Simulation summary

alpha-gallium nitride, iron–germanium complex (Fe_{Ga}–Ge_{Ga}), charge 0, spin 2, about C1 symmetry, nucleus: Ga with 4 N at 1.90 to 2.00 Å, 3.17 Å from the atom with the most spin / DD-PBE0 on HSE06 geometries / net spin on the atom (in its Voronoi cell): 0.008 electrons
third intermediate in the aqueous cleavage of the Si-O bond of SiF3-OHf(OH)3 (a cluster model of a silicate of Hf) by F⁻, 3 further explicit waters, etchant at 1 mol/L, associative path; at this point: adduct / ωB97M-V/SMD//B3LYP-D4 / Si-O Wiberg bond order (bond to the leaving group): 0.45 / intrinsic atomic orbital charge on the central Si: 1.97 e / intrinsic atomic orbital charge on the leaving O: -0.83 e
a-InGaZnO (In:Ga:Zn = 1:4:1), O atom (bonded to 3 Ga; 3.43 Å from the defect) at interstitial H (charge +1; as a hydroxyl; nearest metals Ga at 2.4 Å, Ga at 2.4 Å, Ga at 2.8 Å, Zn at 2.9 Å and Ga at 3.0 Å) / HSE06 on r2SCAN geometries (remark: such values missed their lab check; a learned potential made the glass) / quadrupole coupling C_Q of ¹⁷O: 2.68 MHz
amorphous InGa3Zn2O8 with an amorphous HfO2 overlayer, Hf atom (bonded to 6 O at 1.98 to 2.37 Å; 5.6 Å from the defect's centre; 1.3 Å into the amorphous HfO2 from the interface) at an O vacancy with added H (charge +3; 4.2 Å into the amorphous InGa3Zn2O8 from the interface) in a stack / r2SCAN ΔSCF on HSE06 geometries (remark: atoms' shifts narrowly missed their lab check; one small model of the interface; includes a wider rearrangement of the stack; atoms move off their sites; the passivant doesn't stay bonded at the defect; the frozen core made Hf's shifts 21% too large in test molecules) / core-level Hf 4f binding-energy shift (relative to the same atom without the defect): 0.41 eV
IrSi [Pnma], Ti migration by the vacancy mechanism, on Ir's site, paired with a vacancy of Ir, axes b < a < c / PBEsol on r2SCAN geometries (remark: the same calculation in r2SCAN missed its lab check; an upper bound) / activation energy of diffusion at a fixed vacancy concentration: 3.06 eV
bixbyite In2O3 [Ia-3], Pd on In's site, charge 0, spin 1/2, on the In site with 6 O at a mean 2.18 Å, about Ci symmetry, nucleus: O with 3 In at 2.11 to 2.18 Å and 1 Pd at 2.27 Å, 2.27 Å from the atom with the most spin, mean of 2 alike / HSE06 / isotropic ¹⁷O hyperfine coupling a: -76.5 MHz / axial ¹⁷O hyperfine coupling b (A∥ = a + 2b): -21.7 MHz / quadrupole coupling eQVzz/h of ¹⁷O: 1.51 MHz / field-gradient asymmetry η: 0.48 / net spin on the atom (in its Voronoi cell): 0.135 electrons / net s spin on the atom (in its PAW sphere): 0.010 electrons
fluorite ceria, strontium-on-cerium substitution (Sr_{Ce}) / HSE06 (remark: r2SCAN misplaces the host's 4f levels; the host's gap may be too narrow) / transition level above valence band (+2/0): 1.08 eV / transition level below conduction band (+2/0): 2.55 eV / transition level above valence band (0/-2): 1.29 eV / transition level below conduction band (0/-2): 2.34 eV
wurtzite zinc oxide, osmium-on-zinc substitution (Os_{Zn}), total spin moment of 2 μB in the +2 charge state and 3 μB in the +1 charge state, with a metastable structure in the +2 charge state / r²SCAN (remark: the spin is unsure) / mass-weighted displacement ΔQ between the charge states (+2/+1): 5.11 amu^½ Å / largest displacement of an atom between the charge states (+2/+1): 0.27 Å